DFT results

We ran HSE06 hybrid DFT on a H interstitial (H_i) in 3R-molybdenum diselenide and found that its (+/0) charge transition level above the VBM is 1.12 eV and its (+/0) charge transition level below the CBM is 0.29 eV. When Cu on the Zn site (Cu_Zn) in monoclinic GaZnCuSe3 in Cm is calculated with DD-RSH-CAM, the (0/-) charge transition level above the VBM is 0.63 eV and the (0/-) charge transition level below the CBM is 1.10 eV. We ran r2SCAN with HSE06 band edges on Cl on O's site in AlGeO3 in P-31m (remark: further charges may be stable) and found that its (+/-) charge transition level above the VBM is 3.57 eV and its (+/-) charge transition level below the CBM is 1.46 eV. We ran DD-RSH-CAM on a H interstitial (H_i) in half-Heusler PtScSb (remark: further charges may be stable) and found that its (+/-) charge transition level above the VBM is 0.05 eV and its (+/-) charge transition level below the CBM is 0.70 eV. When a vanadium substitutional on Al in alpha-aluminium oxide in R-3c is calculated with r2SCAN with HSE06 band edges, the (2+/+) charge transition level above the VBM is 1.98 eV, the (2+/+) charge transition level below the CBM is 6.11 eV, the (+/0) charge transition level above the VBM is 3.14 eV, the (+/0) charge transition level below the CBM is 4.96 eV, the (0/-) charge transition level above the VBM is 5.27 eV and the (0/-) charge transition level below the CBM is 2.83 eV. We ran r2SCAN with HSE06 band edges on a Re substitutional on Ta (Re_Ta) in B-tantalum(V) oxide and found that its (2+/+) charge transition level above the VBM is 2.58 eV, its (2+/+) charge transition level below the CBM is 2.12 eV, its (+/0) charge transition level above the VBM is 2.93 eV, its (+/0) charge transition level below the CBM is 1.76 eV, its (0/-) charge transition level above the VBM is 3.14 eV and its (0/-) charge transition level below the CBM is 1.55 eV. We ran HSE06 hybrid DFT on a P substitutional on Si (P_Si) in β-silicon triboride (8i site at (0.23, 0.25, 0.56)) and found that its (+/0) charge transition level above the VBM is 1.53 eV and its (+/0) charge transition level below the CBM is 0.65 eV. When Ga on Si's site next to Sn on Si's site in diamond cubic Si in Fd-3m is calculated with HSE06 hybrid DFT (remark: at or just beyond a band edge in HSE06), the (+/0) charge transition level above the VBM is -0.08 eV. When the Ga self-interstitial (Ga_i) in zinc blende gallium(III) arsenide is calculated with HSE06 hybrid DFT (remark: further charges may be stable), the (+/0) charge transition level above the VBM is 1.35 eV and the (+/0) charge transition level below the CBM is 0.00 eV. When the Si self-interstitial (Si_i) in chalcopyrite magnesium silicon phosphide in I-42d is calculated with r2SCAN with HSE06 band edges (remark: further charges may be stable), the (4+/2+) charge transition level above the VBM is 0.43 eV and the (4+/2+) charge transition level below the CBM is 1.57 eV. When a vacant Hg site (Vac_Hg) in rhombohedral CdHgTeSe in R3m is calculated with HSE06 hybrid DFT, the (0/2-) charge transition level above the VBM is 0.22 eV and the (0/2-) charge transition level below the CBM is 0.18 eV. We ran r2SCAN with HSE06 band edges on a F substitutional on O (F_O) in bixbyite indium sesquioxide (remark: further charges may be stable; Its formation energy is below zero at every Fermi level, so either the crystal takes up this defect in bulk, or a competing phase that would limit it isn't listed) and found that its (+/0) charge transition level above the VBM is 2.57 eV. We ran r2SCAN with HSE06 band edges on a Sc substitutional on Hf (Sc_Hf) in orthorhombic HfRbF5 in Cmce and found that its (+/0) charge transition level above the VBM is 0.87 eV. We ran HSE06 hybrid DFT on a vacant Ge site (Vac_Ge) in tetragonal CdMgGe2As4 in I-4 (2d site at (0, 0.5, 0.75)) and found that its (2+/0) charge transition level above the VBM is 0.14 eV and its (2+/0) charge transition level below the CBM is 0.97 eV. When a vacant Si site (Vac_Si) in chalcopyrite magnesium silicon arsenide in I-42d is calculated with HSE06 hybrid DFT, the (2-/3-) charge transition level above the VBM is 1.75 eV and the (2-/3-) charge transition level below the CBM is 0.07 eV. When the Ge self-interstitial (Ge_i) in chalcopyrite BeGeAs2 is calculated with r2SCAN with HSE06 band edges, the (0/-) charge transition level above the VBM is 1.24 eV, the (0/-) charge transition level below the CBM is 0.06 eV, the (-/2-) charge transition level above the VBM is 1.27 eV and the (-/2-) charge transition level below the CBM is 0.02 eV. When a vacant Rh site (Vac_Rh) in cubic Rh2HgSe4 in Fd-3m is calculated with HSE06 hybrid DFT (remark: further charges may be stable), the (+/-) charge transition level above the VBM is 0.34 eV, the (+/-) charge transition level below the CBM is 0.61 eV, the (-/2-) charge transition level above the VBM is 0.57 eV, the (-/2-) charge transition level below the CBM is 0.38 eV, the (2-/3-) charge transition level above the VBM is 0.73 eV and the (2-/3-) charge transition level below the CBM is 0.22 eV. We ran HSE06 hybrid DFT on Se on As's site in SiAs4Se8 in F-43m and found that its (+/0) charge transition level above the VBM is 0.63 eV, its (+/0) charge transition level below the CBM is 0.40 eV, its (0/-) charge transition level above the VBM is 0.78 eV and its (0/-) charge transition level below the CBM is 0.25 eV. When a vacant Na site (Vac_Na) in triclinic HfNa2Si2O7 in P-1 (2i site at (0.24, 0.39, 0.11)) is calculated with DD-RSH-CAM (remark: further charges may be stable), the (+/0) charge transition level above the VBM is 2.04 eV and the (+/0) charge transition level below the CBM is 6.75 eV. We ran HSE06 hybrid DFT on Ge on the Cu site (Ge_Cu) in stannite HgCu2GeS4 in I-42m (remark: further charges may be stable) and found that its (3+/+) charge transition level above the VBM is 0.22 eV, its (3+/+) charge transition level below the CBM is 0.87 eV, its (+/0) charge transition level above the VBM is 1.08 eV and its (+/0) charge transition level below the CBM is 0.00 eV. We ran HSE06 hybrid DFT on a vacant N site (Vac_N) in monoclinic Sc5YN6 in C2/m (4i site at (0.26, 0, 0.74)) and found that its (3+/2+) charge transition level above the VBM is 0.09 eV and its (3+/2+) charge transition level below the CBM is 0.87 eV. When a H interstitial (H_i) in monoclinic Ga2SrAs2 in P2/m is calculated with DD-RSH-CAM, the (+/-) charge transition level above the VBM is 0.26 eV and the (+/-) charge transition level below the CBM is 0.62 eV. When S on Bi's site in tetradymite (Bi2Te2S) in R-3m is calculated with HSE06 hybrid DFT, the (+/0) charge transition level above the VBM is 0.28 eV, the (+/0) charge transition level below the CBM is 0.50 eV, the (0/-) charge transition level above the VBM is 0.32 eV and the (0/-) charge transition level below the CBM is 0.46 eV. When a C interstitial (C_i) in amorphous SiN1.333 (site-averaged) is calculated with HSE06 hybrid DFT (remark: this method failed its lab check in oxides; a learned potential made the glass), the (-/2-) charge transition level above the VBM is 2.42 eV, the (-/2-) charge transition level below the CBM is 1.79 eV, the (2+/0) charge transition level above the VBM is 1.23 eV, the (2+/0) charge transition level below the CBM is 2.98 eV, the (0/2-) charge transition level above the VBM is 2.58 eV and the (0/2-) charge transition level below the CBM is 1.63 eV.